Relaxed structures from a DFT study of a Ga vacancy near the interface of pseudomorphic Al0.5Ga0.5N on GaN(0001)

They can include metastable forms and reference structures, such as a clean host or a free molecule. Learned potentials proposed many of the starting structures, and made any amorphous part.

A periodic cell (Al80Ga239N320, charge -3), relaxed in HSE06:
639
Lattice="12.7344 11.0283 0 -12.7344 11.0283 0 0 0 25.6158" pbc="T T T"
N 0.007 1.843 0.731
N -4.779 4.593 0.685
N -1.59 4.596 0.729
N 1.58 4.606 0.658
N 4.776 4.597 0.712
N -6.37 7.349 0.685
N -3.184 7.353 0.73
N -0.009 7.356 0.682
N 3.173 7.355 0.705
N 6.377 7.353 0.662
N -11.141 10.11 0.729
N -7.962 10.102 0.681
N -4.775 10.111 0.729
N -1.598 10.111 0.686
N 1.592 10.111 0.729
N 4.773 10.103 0.687
N 7.961 10.111 0.729
N 11.143 10.111 0.686
N -9.549 12.853 0.658
N -6.372 12.858 0.705
N -3.192 12.869 0.686
N -0.002 12.868 0.731
N 3.181 12.863 0.686
N 6.368 12.865 0.731
N 9.551 12.866 0.686
N -4.771 15.633 0.662
N -1.591 15.625 0.729
N 1.59 15.621 0.685
N 4.776 15.623 0.73
N -3.178 18.386 0.727
N -0.001 18.379 0.685
N 3.185 18.379 0.73
Ga -3.183 3.675 1.344
Ga -4.78 6.431 1.343
Ga 1.596 6.424 1.344
Ga -6.374 9.193 1.343
Ga -0.006 9.186 1.345
Ga 4.77 11.931 1.346
Ga 11.148 11.95 1.346
Ga -7.966 11.958 1.343
Ga -1.609 11.95 1.346
Ga 3.177 14.698 1.342
Ga -4.793 17.453 1.345
Ga 1.585 17.459 1.343
Ga -0.002 20.219 1.344
Ga 0.028 3.689 1.372
Ga 3.189 3.681 1.394
Ga -1.582 6.436 1.357
Ga 4.779 6.42 1.412
Ga -9.545 9.199 1.357
Ga -3.183 9.197 1.357
Ga 3.19 9.17 1.372
Ga 6.359 9.164 1.359
Ga 9.555 9.192 1.358
Ga 1.592 11.945 1.358
Ga 7.967 11.946 1.358
Ga -11.118 11.965 1.372
Ga -4.791 11.965 1.371
Ga -6.379 14.717 1.412
Ga -3.213 14.711 1.359
Ga -0.003 14.709 1.357
Ga 6.372 14.704 1.356
Ga -1.593 17.464 1.357
Ga 4.78 17.465 1.355
N 3.006 3.574 3.23
N 4.777 6.632 3.247
N -6.198 14.61 3.247
N -3.2 3.681 3.302
N -0.042 3.686 3.316
N -4.782 6.429 3.303
N -1.597 6.438 3.31
N 1.577 6.441 3.296
N -9.547 9.18 3.311
N -6.372 9.178 3.302
N -3.181 9.179 3.31
N -0.012 9.195 3.303
N 3.155 9.227 3.315
N 6.395 9.226 3.308
N 9.562 9.197 3.311
N -11.154 11.906 3.316
N -7.961 11.932 3.296
N -4.762 11.907 3.315
N -1.597 11.948 3.304
N 4.773 11.949 3.303
N 11.143 11.948 3.304
N 1.583 11.963 3.311
N 7.97 11.963 3.311
N -3.144 14.711 3.307
N 0.014 14.711 3.31
N 3.185 14.702 3.302
N 6.365 14.704 3.31
N -4.764 17.47 3.298
N -1.585 17.465 3.311
N 1.593 17.458 3.303
N 4.777 17.456 3.31
N -0.004 20.204 3.302
Ga 0.021 1.849 3.925
Ga -4.78 4.594 3.94
Ga -1.599 4.597 3.938
Ga 1.635 4.584 3.924
Ga -3.183 7.348 3.937
Ga 0.011 7.349 3.937
Ga 3.214 7.323 3.922
Ga 6.337 7.325 3.926
Ga -6.369 7.353 3.939
Ga -11.146 10.101 3.938
Ga -7.959 10.123 3.937
Ga -4.776 10.102 3.937
Ga -1.598 10.112 3.938
Ga 1.583 10.116 3.937
Ga 4.776 10.086 3.928
Ga 7.965 10.117 3.937
Ga 11.149 10.112 3.938
Ga -9.54 12.911 3.924
Ga -6.379 12.91 3.922
Ga -3.206 12.879 3.928
Ga -0.011 12.872 3.935
Ga 3.183 12.861 3.937
Ga 6.366 12.86 3.934
Ga 9.56 12.874 3.938
Ga -4.817 15.613 3.926
Ga -1.588 15.625 3.938
Ga 1.597 15.622 3.94
Ga 4.774 15.619 3.936
Ga -3.195 18.376 3.934
Ga -0.002 18.377 3.94
Ga 3.184 18.38 3.936
N -0.001 1.838 5.896
N -4.78 4.595 5.901
N -1.602 4.597 5.903
N 1.577 4.599 5.899
N -6.369 7.348 5.901
N -3.187 7.349 5.9
N -0.005 7.356 5.902
N 3.173 7.365 5.899
N 6.377 7.366 5.901
N -11.145 10.099 5.903
N -7.96 10.104 5.902
N -4.775 10.099 5.902
N -1.595 10.11 5.901
N 1.583 10.118 5.902
N 4.775 10.112 5.898
N 7.965 10.118 5.902
N 11.145 10.11 5.901
N -9.556 12.853 5.899
N -6.364 12.852 5.899
N -3.184 12.866 5.898
N -0.003 12.87 5.899
N 3.183 12.868 5.9
N 6.366 12.867 5.898
N 9.552 12.871 5.901
N -4.761 15.628 5.901
N -1.584 15.625 5.903
N 1.595 15.623 5.901
N 4.774 15.622 5.899
N -3.18 18.384 5.9
N 0.002 18.378 5.902
N 3.184 18.376 5.899
N 4.775 4.596 6.157
Ga -3.183 3.678 6.529
Ga 0.008 3.681 6.517
Ga 3.208 3.691 6.484
Ga -4.776 6.434 6.528
Ga -1.588 6.433 6.526
Ga 1.604 6.427 6.516
Ga 4.774 6.406 6.482
Ga -9.55 9.193 6.526
Ga -6.37 9.194 6.526
Ga -3.186 9.189 6.527
Ga -0.001 9.189 6.525
Ga 3.181 9.182 6.517
Ga 6.368 9.183 6.518
Ga 9.55 9.189 6.525
Ga 1.587 11.948 6.527
Ga 4.775 11.94 6.523
Ga 7.961 11.948 6.527
Ga -11.135 11.951 6.517
Ga -7.96 11.963 6.517
Ga -4.786 11.951 6.518
Ga -1.6 11.951 6.523
Ga 11.149 11.951 6.523
Ga -6.393 14.719 6.482
Ga -3.193 14.709 6.518
Ga -0.003 14.706 6.528
Ga 3.183 14.702 6.528
Ga 6.365 14.702 6.528
Ga -4.788 17.456 6.517
Ga -1.598 17.461 6.526
Ga 1.591 17.462 6.528
Ga 4.774 17.461 6.528
Ga 0 20.218 6.528
N -3.189 3.678 8.492
N -0.013 3.675 8.491
N 3.147 3.656 8.51
N -4.778 6.432 8.491
N -1.596 6.434 8.494
N 1.587 6.436 8.491
N 4.774 6.475 8.513
N -9.552 9.186 8.493
N -6.368 9.186 8.491
N -3.184 9.186 8.494
N -0.003 9.192 8.491
N 3.177 9.202 8.491
N 6.371 9.202 8.489
N 9.551 9.192 8.493
N -11.15 11.937 8.491
N -7.96 11.942 8.492
N -4.771 11.937 8.491
N -1.591 11.947 8.489
N 11.14 11.947 8.489
N 1.589 11.953 8.493
N 4.774 11.951 8.488
N 7.959 11.953 8.493
N -6.333 14.684 8.513
N -3.173 14.703 8.49
N 0.003 14.705 8.494
N 3.184 14.705 8.491
N 6.364 14.705 8.493
N -4.773 17.464 8.492
N -1.591 17.462 8.494
N 1.592 17.46 8.491
N 4.774 17.459 8.493
N -0.002 20.215 8.492
Ga 4.773 4.595 9.008
Ga 0.001 1.839 9.112
Ga -4.776 4.595 9.118
Ga -1.594 4.594 9.116
Ga 1.592 4.592 9.11
Ga -6.368 7.353 9.117
Ga -3.184 7.35 9.119
Ga 0.004 7.351 9.112
Ga 3.185 7.354 9.112
Ga 6.364 7.356 9.11
Ga -11.146 10.108 9.116
Ga -7.959 10.115 9.112
Ga -4.777 10.108 9.116
Ga -1.592 10.11 9.114
Ga 1.589 10.11 9.115
Ga 4.775 10.107 9.109
Ga 7.957 10.11 9.115
Ga 11.142 10.11 9.114
Ga -9.554 12.869 9.11
Ga -6.366 12.868 9.113
Ga -3.187 12.868 9.11
Ga -0.004 12.866 9.118
Ga 3.184 12.866 9.115
Ga 6.365 12.864 9.118
Ga 9.553 12.868 9.115
Ga -4.776 15.62 9.11
Ga -1.595 15.622 9.117
Ga 1.592 15.624 9.118
Ga 4.773 15.622 9.12
Ga -3.19 18.378 9.115
Ga -0.002 18.38 9.117
Ga 3.181 18.381 9.12
N 4.771 4.594 11.047
N -0.005 1.836 11.083
N -4.776 4.596 11.08
N -1.599 4.594 11.085
N 1.585 4.6 11.082
N -3.189 7.349 11.085
N -6.367 7.351 11.08
N -0.003 7.356 11.078
N 3.173 7.357 11.088
N 6.375 7.36 11.082
N -11.147 10.104 11.084
N -7.958 10.105 11.079
N -4.779 10.104 11.085
N -1.592 10.111 11.079
N 1.586 10.111 11.084
N 4.776 10.113 11.077
N 7.957 10.111 11.084
N 11.144 10.111 11.079
N -9.551 12.859 11.083
N -6.37 12.856 11.088
N -3.182 12.867 11.078
N -0.004 12.866 11.085
N 3.185 12.869 11.079
N 6.363 12.866 11.085
N 9.552 12.869 11.079
N -4.767 15.628 11.083
N -1.592 15.622 11.085
N 1.594 15.624 11.08
N 4.771 15.621 11.086
N -3.183 18.382 11.084
N 0.002 18.38 11.08
N 3.18 18.376 11.085
Ga -3.187 3.675 11.716
Ga 0.002 3.678 11.701
Ga 3.189 3.68 11.686
Ga -4.779 6.431 11.717
Ga -1.591 6.434 11.703
Ga 1.588 6.433 11.711
Ga 4.776 6.424 11.675
Ga -9.55 9.191 11.703
Ga -6.371 9.189 11.714
Ga -3.183 9.191 11.704
Ga -0.004 9.189 11.713
Ga 3.184 9.19 11.701
Ga 6.364 9.188 11.712
Ga 9.551 9.192 11.702
Ga -11.141 11.949 11.701
Ga -7.963 11.945 11.711
Ga -4.776 11.949 11.702
Ga -1.597 11.947 11.713
Ga 1.591 11.948 11.704
Ga 4.772 11.944 11.714
Ga 7.96 11.948 11.704
Ga 11.141 11.947 11.714
Ga -6.376 14.711 11.675
Ga -3.189 14.703 11.712
Ga 0 14.706 11.705
Ga 3.18 14.702 11.717
Ga 6.367 14.705 11.706
Ga -4.779 17.461 11.711
Ga -1.592 17.462 11.703
Ga 1.588 17.46 11.717
Ga 4.776 17.462 11.706
Ga -0.004 20.217 11.714
N 4.805 6.451 13.649
N -6.338 14.722 13.649
N -3.217 3.659 13.688
N 0.027 3.693 13.662
N 3.152 3.659 13.674
N -4.807 6.415 13.688
N 1.558 6.417 13.686
N -1.563 6.451 13.663
N -9.522 9.206 13.663
N -6.398 9.171 13.687
N -3.154 9.207 13.663
N -0.032 9.174 13.686
N 3.213 9.212 13.662
N 6.336 9.177 13.686
N 9.58 9.209 13.662
N -7.99 11.927 13.686
N -1.622 11.93 13.686
N 4.744 11.932 13.687
N 11.11 11.93 13.686
N -11.116 11.963 13.662
N -4.744 11.963 13.662
N 1.622 11.967 13.663
N 7.988 11.967 13.663
N -3.212 14.686 13.686
N 0.031 14.722 13.664
N 3.153 14.687 13.688
N 6.396 14.723 13.665
N -4.804 17.446 13.686
N 1.561 17.443 13.688
N -1.561 17.479 13.663
N 4.805 17.478 13.665
N -0.032 20.2 13.687
Ga 0.001 1.839 14.275
Al -4.778 4.594 14.266
Ga -1.59 4.596 14.276
Al 1.592 4.593 14.254
Ga 4.776 4.597 14.26
Al -6.369 7.352 14.265
Ga -3.182 7.354 14.277
Al -0.002 7.352 14.262
Ga 3.188 7.352 14.266
Al 6.363 7.351 14.253
Ga -11.142 10.111 14.276
Al -7.961 10.109 14.262
Ga -4.774 10.111 14.276
Al -1.594 10.109 14.263
Ga 1.593 10.111 14.275
Al 4.773 10.109 14.262
Ga 7.96 10.111 14.276
Al 11.14 10.109 14.263
Al -9.553 12.868 14.254
Ga -6.366 12.871 14.266
Al -3.186 12.865 14.262
Ga 0.001 12.868 14.277
Al 3.181 12.866 14.265
Ga 6.368 12.867 14.278
Al 9.548 12.866 14.264
Al -4.78 15.622 14.254
Ga -1.591 15.625 14.276
Al 1.589 15.623 14.266
Ga 4.777 15.625 14.28
Ga -3.183 18.382 14.275
Al -0.003 18.38 14.264
Ga 3.185 18.382 14.278
N 0.027 1.854 16.235
N -4.809 4.576 16.163
N -1.565 4.612 16.236
N 1.558 4.576 16.154
N 4.803 4.612 16.225
N -6.401 7.332 16.163
N -0.035 7.335 16.16
N 6.334 7.335 16.154
N -3.157 7.369 16.237
N 3.211 7.37 16.229
N -11.115 10.125 16.236
N -7.992 10.089 16.16
N -4.748 10.125 16.236
N -1.626 10.091 16.161
N 1.619 10.127 16.236
N 4.742 10.093 16.16
N 7.987 10.127 16.236
N 11.11 10.091 16.161
N -9.585 12.847 16.154
N -3.216 12.847 16.16
N 3.15 12.848 16.163
N 9.517 12.848 16.162
N -6.339 12.883 16.229
N 0.028 12.883 16.237
N 6.395 12.884 16.238
N -4.808 15.605 16.154
N -1.563 15.64 16.236
N 1.559 15.605 16.163
N 4.803 15.64 16.239
N -3.155 18.398 16.235
N -0.032 18.362 16.162
N 3.212 18.396 16.238
Ga -3.193 3.671 16.806
Al 0.005 3.68 16.795
Ga 3.175 3.672 16.794
Ga -4.785 6.428 16.806
Al -1.588 6.437 16.799
Ga 1.583 6.428 16.797
Al 4.779 6.436 16.79
Al -9.547 9.193 16.799
Ga -6.377 9.185 16.804
Al -3.18 9.194 16.8
Ga -0.01 9.185 16.803
Al 3.188 9.193 16.796
Ga 6.357 9.184 16.8
Al 9.555 9.194 16.799
Ga -7.969 11.944 16.797
Ga -1.602 11.942 16.804
Ga 4.765 11.942 16.805
Ga 11.133 11.942 16.804
Al -11.138 11.951 16.795
Al -4.772 11.951 16.795
Al 1.596 11.95 16.801
Al 7.963 11.95 16.801
Al -6.364 14.708 16.79
Ga -3.195 14.7 16.8
Al 0.004 14.707 16.801
Ga 3.173 14.699 16.808
Al 6.372 14.707 16.803
Ga -4.787 17.456 16.797
Al -1.588 17.465 16.799
Ga 1.581 17.456 16.806
Al 4.78 17.464 16.803
Ga -0.01 20.214 16.805
N 0.032 3.696 18.688
N -1.56 6.453 18.692
N 4.809 6.454 18.682
N -9.518 9.209 18.692
N -3.15 9.21 18.693
N 3.216 9.212 18.689
N 9.584 9.211 18.692
N -11.11 11.966 18.688
N -4.742 11.966 18.688
N 1.625 11.968 18.694
N 7.992 11.968 18.694
N -6.333 14.724 18.682
N 0.034 14.724 18.695
N 6.4 14.724 18.697
N -1.558 17.481 18.692
N 4.809 17.481 18.696
N -3.217 3.658 18.764
N 3.151 3.658 18.751
N -4.808 6.415 18.765
N 1.558 6.416 18.755
N -6.399 9.171 18.762
N -0.033 9.173 18.761
N 6.335 9.173 18.758
N -7.992 11.928 18.755
N -1.624 11.929 18.762
N 4.743 11.93 18.763
N 11.109 11.929 18.762
N -3.215 14.686 18.758
N 3.151 14.686 18.766
N -4.807 17.444 18.755
N 1.559 17.443 18.765
N -0.033 20.2 18.762
Ga 0.008 1.844 19.333
Al -4.782 4.592 19.337
Ga -1.583 4.6 19.335
Al 1.586 4.592 19.327
Ga 4.783 4.601 19.326
Al -6.374 7.349 19.336
Al -0.006 7.349 19.331
Al 6.36 7.349 19.327
Ga -3.175 7.358 19.337
Ga 3.192 7.357 19.329
Ga -11.135 10.115 19.335
Al -7.966 10.107 19.331
Ga -4.768 10.115 19.335
Al -1.598 10.106 19.335
Ga 1.6 10.114 19.335
Al 4.769 10.105 19.332
Ga 7.966 10.113 19.335
Al 11.136 10.106 19.335
Al -9.557 12.864 19.327
Ga -6.36 12.873 19.329
Al -3.191 12.863 19.331
Ga 0.007 12.871 19.338
Al 3.177 12.862 19.337
Ga 6.375 12.87 19.338
Al 9.544 12.863 19.336
Al -4.783 15.62 19.327
Ga -1.586 15.628 19.335
Al 1.584 15.62 19.337
Ga 4.783 15.628 19.339
Ga -3.177 18.385 19.333
Al -0.007 18.378 19.336
Ga 3.191 18.386 19.338
N -4.811 4.575 21.227
N 1.555 4.575 21.213
N -6.403 7.331 21.226
N -0.038 7.334 21.219
N 6.331 7.333 21.213
N -7.995 10.087 21.219
N -1.628 10.09 21.224
N 4.739 10.09 21.22
N 11.107 10.09 21.224
N -9.588 12.846 21.213
N -3.219 12.846 21.219
N 3.148 12.846 21.227
N 9.515 12.846 21.226
N -4.811 15.603 21.213
N 1.556 15.603 21.227
N -0.035 18.36 21.225
N 0.029 1.856 21.288
N -1.563 4.614 21.291
N 4.805 4.614 21.277
N -3.155 7.37 21.294
N 3.213 7.371 21.282
N -11.113 10.126 21.291
N -4.746 10.127 21.291
N 1.621 10.128 21.291
N 7.989 10.128 21.292
N -6.337 12.884 21.282
N 0.029 12.884 21.295
N 6.397 12.884 21.296
N -1.562 15.642 21.291
N 4.805 15.641 21.297
N -3.152 18.4 21.288
N 3.213 18.397 21.295
Ga -3.192 3.67 21.871
Al 0.007 3.68 21.866
Ga 3.175 3.672 21.864
Ga -4.786 6.428 21.871
Al -1.586 6.437 21.87
Ga 1.582 6.427 21.862
Al 4.78 6.435 21.863
Al -9.546 9.195 21.869
Ga -6.379 9.187 21.869
Al -3.18 9.195 21.871
Ga -0.011 9.184 21.87
Al 3.189 9.192 21.867
Ga 6.355 9.182 21.867
Al 9.556 9.193 21.87
Ga -7.97 11.943 21.862
Ga -1.606 11.943 21.871
Al 1.595 11.949 21.872
Ga 4.764 11.938 21.872
Al 7.965 11.949 21.872
Ga 11.134 11.943 21.872
Al -11.137 11.953 21.866
Al -4.772 11.953 21.867
Al -6.364 14.709 21.863
Ga -3.198 14.699 21.867
Al 0.002 14.708 21.872
Ga 3.172 14.697 21.872
Al 6.373 14.706 21.872
Ga -4.788 17.455 21.863
Al -1.589 17.465 21.87
Ga 1.58 17.456 21.871
Al 4.78 17.465 21.872
Ga -0.01 20.214 21.871
N 4.81 6.455 23.743
N -6.332 14.725 23.743
N -3.218 3.657 23.824
N 0.033 3.696 23.752
N 3.148 3.657 23.804
N -4.81 6.413 23.824
N 1.554 6.416 23.805
N -1.558 6.454 23.759
N -9.516 9.21 23.759
N -6.402 9.171 23.821
N -3.15 9.211 23.761
N -0.036 9.172 23.821
N 3.218 9.213 23.753
N 6.332 9.173 23.815
N 9.586 9.212 23.759
N -7.994 11.925 23.805
N -1.628 11.929 23.824
N 4.741 11.927 23.825
N 11.11 11.929 23.824
N -11.11 11.967 23.752
N -4.739 11.968 23.753
N 1.625 11.968 23.762
N 7.995 11.968 23.762
N -3.218 14.684 23.815
N 0.034 14.725 23.762
N 3.149 14.684 23.826
N 6.402 14.724 23.763
N -4.808 17.444 23.806
N 1.557 17.441 23.824
N -1.557 17.482 23.759
N 4.81 17.481 23.763
N -0.034 20.199 23.823
Ga 0.012 1.846 24.404
Al -4.778 4.592 24.406
Ga -1.58 4.598 24.402
Al 1.592 4.595 24.402
Ga 4.781 4.599 24.412
Al 0 7.348 24.406
Ga 3.191 7.35 24.398
Al 6.36 7.345 24.405
Al -6.371 7.353 24.406
Ga -3.176 7.356 24.399
Ga -11.136 10.119 24.402
Al -7.964 10.113 24.406
Ga -4.772 10.12 24.401
Al -1.597 10.108 24.408
Ga 1.6 10.108 24.402
Al 4.77 10.099 24.411
Ga 7.961 10.108 24.402
Al 11.138 10.108 24.408
Al -9.552 12.868 24.402
Ga -6.366 12.876 24.398
Al -3.195 12.868 24.411
Ga 0.002 12.869 24.4
Al 3.178 12.861 24.408
Ga 6.373 12.866 24.4
Al 9.549 12.864 24.408
Al -4.786 15.623 24.405
Ga -1.594 15.626 24.401
Al 1.585 15.621 24.407
Ga 4.78 15.626 24.398
Ga -3.185 18.381 24.4
Al -0.007 18.379 24.407
Ga 3.188 18.387 24.399
